Calculated properties

Cu on C's site in 3C-SiC (space group F-43m) (charge +3, Cu relaxed off the site, like an interstitial beside a vacancy) was studied in HSE06 (partly with r2SCAN force constants) + T-matrix (remark: not checked against measurements; the defect's scattering is probably a little low; a weak resonance can come from the cell's size; from a small supercell, whose images affect the defect strongly), where its resonance frequency for phonon scattering equals 3.8 THz.